DFT results

Crystal; Space group; Method; Remark; net spin moment [μB/atom]
Cr3SnC6SbTe2; P2_1/m, No. 11; r²SCAN; the magnetic order is undecided; 0.23